Calculated properties

We ran DFT-PBE on PbIr₂B₂ (Fddd) and found that its ΔH_f is -0.09 eV/atom. When LiF₃ (I4̄m2) is calculated with DFT-PBE, the ΔH_f is -1.39 eV/atom. We ran DFT (r2SCAN) on CaBa₂BN₃ (P4/mmm) and found that its ΔH_f is -1.01 eV/atom. When Ba2SrWO6 (R-3) is calculated with DFT (r2SCAN), the ΔH_f is -2.99 eV/atom. We ran DFT (r2SCAN) on Sn₄NbTh₃Ge (P3̄1m) and found that its ΔH_f is -0.56 eV/atom. We ran DFT-PBE on 2H delafossite AlAuO₂ and found that its ΔH_f is -1.86 eV/atom. When SnPdBr₆ (R3) is calculated with rev-vdW-DF2, the ΔH_f is -0.43 eV/atom. We ran DFT (r2SCAN) on SnHgCs₂ (Cmme) and found that its ΔH_f is -0.29 eV/atom. We ran r²SCAN+U on FeH₂B₂O₅ (Cm) and found that its ΔH_f is -1.99 eV/atom. When potassium iododichloride (KICl₂) (P4/mmm) is calculated with DFT (r2SCAN), the ΔH_f is -1.21 eV/atom. We ran r²SCAN+U on cobaltous oxide (CoO) (Cm) and found that its ΔH_f is -1.20 eV/atom. Measurements on CoO (cubic, Fm-3m) find a formation enthalpy of -1.24 eV/atom (298 K). When RbOH·2H₂O (P4mm) is calculated with r²SCAN+D3, the ΔH_f is -1.25 eV/atom. As measured, RbOH(H2O)2 (phase not stated) has a formation enthalpy of -250.8 kcal/mol (298 K). When UCaF₆ (Amm2) is calculated with r²SCAN+U, the ΔH_f is -4.05 eV/atom. We ran r²SCAN+rVV10 on BaIn2As2 (P2/m) and found that its ΔH_f is -0.81 eV/atom. We ran DFT (r2SCAN) on MgPb₂TeO₆ (R3) and found that its ΔH_f is -1.64 eV/atom. We ran DFT (r2SCAN) on K2CdSn4 (I-42m) and found that its ΔH_f is -0.10 eV/atom. When SrAlGeH (P3m1) is calculated with r²SCANh, the ΔH_f is -0.62 eV/atom. We ran r²SCAN+rVV10 on HgAgTlTe₂ (Pnma) and found that its ΔH_f is -0.20 eV/atom. When Li4Ni3F12 (R-3) is calculated with r²SCAN+U, the ΔH_f is -2.48 eV/atom. We ran DFT (r2SCAN) on V11Rh5 (P-4m2) and found that its ΔH_f is -0.36 eV/atom. When LuCa₂SbO₆ (R3) is calculated with r²SCANh, the ΔH_f is -2.94 eV/atom. We ran DFT (r2SCAN) on manganese(IV) oxide (MnO₂) (Pbcn) and found that its ΔH_f is -1.99 eV/atom. As measured, MnO2 (phase not stated) has a formation enthalpy of -520 kJ/mol, or -1.796 eV/atom (298 K). When BaTl₂GeTe₄ (I4̄2m) is calculated with r²SCAN+rVV10, the ΔH_f is -0.70 eV/atom. When chalcopyrite NaPN₂ (I4̄2d) is calculated with DFT (r2SCAN), the ΔH_f is -0.77 eV/atom.